Crystal  Case  Method  Remark  Result
interstitial C at the Σ17 (1 -5 5)/(-7 -1 1) asymmetric grain boundary (61.9°) in fluorite CoSi2  site ranked 2 of 107 from the most stable by a learned potential, 0.99 solute atoms per nm²  GGA-PBEsol  not checked against measurements; may depend on the cell's size  segregation energy from its most stable site in bulk CoSi2 (negative if bound) -1.00 eV
α-quartz SiO2(10-10) with 7.6 vicinal silanols per nm²  surface Si atom (bonded to 4 O; 1.3 Å below the surface's top heavy atom; one of 10 alike)  r²SCAN ΔSCF on r²SCAN+rVV10 geometries  its lab check passed, but had no case like this  core-level Si 2p3/2 binding energy (from the vacuum level, calibrated to one measured line) 108.78 eV; core-level Si 2p3/2 binding-energy shift (relative to the substrate's own line) -0.01 eV; initial-state part of the Si 2p3/2 shift (relative to the substrate's own line) -0.21 eV; final-state (screening) part of the Si 2p3/2 shift (relative to the substrate's own line) 0.20 eV
fragmentation of the adsorbed aluminum amidinate Al(Me-amd)(C2H5)2 into adsorbed Al(Me-amd)(C2H5) and adsorbed C2H5 on IrAl(110) terminated by a plane of aluminum and iridium atoms  Me-amd: N,N'-dimethylacetamidinate  RPBE//rev-vdW-DF2  the top lies below the separated reactants or products  activation barrier from the adsorbed reactant -0.13 eV; energy of the transition state relative to the gas-phase reactant -0.15 eV
Rh(111) (clean surface)  Si atom (bonded to 2 Cl, and to 3 Rh of the surface) of intact adsorbed SiCl2, coverage 1.01 per nm²  PBEsol ΔSCF on r²SCAN+rVV10 geometries  not checked against measurements; at best metastable, as a reacted form is lower  core-level Si 2p3/2 binding-energy shift (relative to Si bonded to 2 Cl in gaseous SiCl2, after adding the adsorbate-free surface's work function) -3.58 eV